[r2SCAN meta-GGA] BaRh2GaP (space group I4mm): shear modulus = 45.0 GPa, Young's modulus = 112 GPa, Poisson ratio = 0.25, density = 7.11 g/cm³, hydrostatic bulk modulus = 65.1 GPa, universal anisotropy index = 1.1